Computed values

Task: estimate the r2SCAN meta-GGA result for Fe$_2$Ge (P$\bar{6}$2m, hexagonal).
Answer: formation energy per atom 0.04 eV/atom

Task: estimate the DFT (PBEsol) result for ScHf3S6 (C2/m).
Answer: formation energy per atom -1.74 eV/atom

Task: estimate the r2SCAN+U+rVV10 result for KGdCuO$_3$ (C2/m, monoclinic).
Answer: formation energy per atom -2.29 eV/atom

Q: What does PBE0 give for Zr$_{15}$O$_{29}$(TeO$_3$) (P1, triclinic)?
A: The formation energy per atom is -3.44 eV/atom.

Task: estimate the r2SCANh result for BaVTeO$_6$ (P$\bar{3}$1c, trigonal).
Answer: formation energy per atom -2.25 eV/atom

Q: What does r2SCAN+rVV10 give for Rb$_2$Hg$_3$Te$_4$ (Pbcn, orthorhombic)?
A: The formation energy per atom is -0.60 eV/atom.

Task: estimate the r2SCAN+rVV10 result for MnPt2Se6 (P-31m).
Answer: formation energy per atom -0.50 eV/atom

Task: estimate the r2SCANh result for Mg$_{16}$Sn$_{15}$GeP$_{32}$ (I$\bar{4}$, tetragonal).
Answer: formation energy per atom -0.42 eV/atom

Q: What does B3LYP give for Ca$_3$CrZr$_4$(AsO$_4$)$_8$ (I$\bar{4}$2m, tetragonal)?
A: The formation energy per atom is -2.24 eV/atom.

Task: estimate the r2SCAN meta-GGA result for AgZn$_2$AlS$_4$ (I$\bar{4}$2m, tetragonal).
Answer: formation energy per atom -0.93 eV/atom

Q: What does r2SCAN meta-GGA give for ZnInAlO$_4$ (Imma, orthorhombic)?
A: The formation energy per atom is -2.25 eV/atom.

Q: What does HSE06 hybrid DFT give for CuIn$_2$PS$_2$ (Cm, monoclinic)?
A: The formation energy per atom is -0.51 eV/atom.

Task: estimate the r2SCAN meta-GGA result for Sr$_7$Al$_{12}$MoO$_{24}$Se$_2$ (Cm, monoclinic).
Answer: formation energy per atom -3.09 eV/atom

Task: estimate the r2SCAN+rVV10 result for Mg2HgZnSe4 (I-42m).
Answer: formation energy per atom -0.98 eV/atom

Task: estimate the r2SCAN meta-GGA result for PdAl (P2$_1$3, cubic).
Answer: formation energy per atom -0.93 eV/atom
In experiments on PdAl (phase not stated), the formation enthalpy is -180 kJ/mol.

Q: What does r2SCAN meta-GGA give for W$_3$B (Cmcm, orthorhombic)?
A: The formation energy per atom is -0.12 eV/atom.

Task: estimate the r2SCAN meta-GGA result for body-centered cubic sodium.
Answer: formation energy per atom 0.00 eV/atom

Task: estimate the HSE06+D3 result for SrAg$_2$SnSe$_4$ (I222, orthorhombic).
Answer: formation energy per atom -0.80 eV/atom

Task: estimate the r2SCAN meta-GGA result for LiGeBO4 (I-4).
Answer: formation energy per atom -2.26 eV/atom

Task: estimate the r2SCAN meta-GGA result for Zn5Se4S (I-4).
Answer: formation energy per atom -0.87 eV/atom

Q: What does r2SCAN meta-GGA give for Cu$_6$ZnGe (P$\bar{6}$m2, hexagonal)?
A: The formation energy per atom is -0.03 eV/atom.

Task: estimate the r2SCAN+rVV10 result for Sc$_5$SbTe$_4$ (I4/m, tetragonal).
Answer: formation energy per atom -1.28 eV/atom

Q: What does r2SCAN meta-GGA give for Mn$_2$Ni (Pnma, orthorhombic)?
A: The formation energy per atom is -0.15 eV/atom.

Q: What does DFT (PBEsol) give for Zr$_4$C$_3$ (C2/m, monoclinic)?
A: The formation energy per atom is -0.77 eV/atom.

Task: estimate the r2SCAN meta-GGA result for AgInCr4S8 (F-43m).
Answer: formation energy per atom -0.95 eV/atom

Task: estimate the r2SCAN+rVV10 result for GaAlO2 (R-3m).
Answer: formation energy per atom -2.47 eV/atom

Q: What does HSE06 hybrid DFT give for Ca$_5$Ga$_6$O$_{14}$ (Cmc2$_1$, orthorhombic)?
A: The formation energy per atom is -2.45 eV/atom.

Q: What does r2SCAN meta-GGA give for U$_2$Ni$_{21}$B$_6$ (Fm$\bar{3}$m, cubic)?
A: The formation energy per atom is -0.30 eV/atom.

Task: estimate the r2SCAN meta-GGA result for MgTaRu2 (Fm-3m).
Answer: formation energy per atom -0.39 eV/atom

Task: estimate the r2SCAN meta-GGA result for BaCu$_2$Se$_2$ (I4/mmm, tetragonal).
Answer: formation energy per atom -1.02 eV/atom

Q: What does r2SCAN meta-GGA give for KSbS$_2$ (C2/c, monoclinic)?
A: The formation energy per atom is -0.87 eV/atom.

Task: estimate the r2SCAN meta-GGA result for NiRhAs (P4/nmm).
Answer: formation energy per atom -0.43 eV/atom